adsorbate-free m-WO₃(001), etch step SF6(g) → F (on 1 W) + SF5 (on 1 O) (SF6 breaking its S-F bond), in-plane supercell area: 1.08 nm2 by r²SCAN+rVV10 -> fluorine-sulfur distance in the transition-state geometry, for the bond that breaks 2.87 Å, lower-bound estimate of the imaginary harmonic frequency at the transition state 94 cm⁻¹